According to r2SCAN, LaIn2SbTe6 (Pm) has a CBM effective mass of 0.29 m_0.

According to r2SCAN+D4, Bi3O4I (No. 123) (remark: without LO-TO splitting) has a highest-frequency Γ mode without LO–TO splitting of 498 1/cm.

At the N12 level, HfRu4VN6 (No. 156) shows an enthalpy of formation of 0.06 eV atom⁻¹.

According to r2SCAN, ordered TiS0.5SeTe0.5 (No. 156) (remark: doubtful: it includes the strain energy of another functional's geometry) has an enthalpy of formation of -1.24 eV atom⁻¹.

According to GW (G0W0 from HSE06), BaPtSeO6 (P312) has a calculated E_gap of 4.74 eV.

At the vdW-DF-cx level, Co2PtPdSi2 (No. 99) (+2.25% strain applied along the [110] axis) shows a calculated E_gap of 0.00 eV.

At the PET-OMAD-S (machine-learned potential) level, ScTa5 (No. 65) shows a lowest q = 0 optical phonon frequency ν_opt (minus sign if imaginary) of 65.61 1/cm.

At the WC level, RbSrSb (P4/nmm) (remark: doubtful) shows a hole conductivity effective mass (directional harmonic mean) of 0.895 m_0.

According to LDA, Mo3Co (No. 65) has a calculated E_gap of 0.00 eV.

According to TPSS, ZrNbN2 (No. 174) (same cell size and shape as ZrWN2) has a near-Fermi-level density of states (DOS, window half-width ≈ 0.4 eV) of 0.408 states/eV per atom.

According to PET-OMat-S (machine-learned potential), VCu2 (Immm) has a K0 of 160 GPa.

According to PET-MAD-S 1.6+D3(BJ) (machine-learned potential), GeSiCSn (No. 9) (remark: without LO-TO splitting) has a highest-frequency Γ mode without LO–TO splitting of 720 1/cm.

At the r2SCAN level, PbSi7C2Ge6 (No. 44) (+1.6% strain applied along the [001] axis) shows a V/N of 19.0 Å3/atom.

According to r2SCAN+SOC, Ta2Nb4C3 (No. 156) has an enthalpy of formation of -0.66 eV atom⁻¹.

At the GFN1-xTB (tight binding) level, ordered Ga0.25Al0.75P0.75Sb0.25 (No. 156) shows a Voigt–Reuss–Hill shear modulus of 26.53 GPa, a modulus of elasticity (Hill average) of 70.68 GPa, a second-order elastic constant C11 of 113.4 GPa, a second-order elastic constant C12 of 55.76 GPa, a second-order elastic constant C13 of 37.82 GPa and a second-order elastic constant C33 of 143.1 GPa.

According to Hartree-Fock+SOC, ordered In0.5Ga0.5Te (No. 140) has a V/N of 38.4 Å3/atom.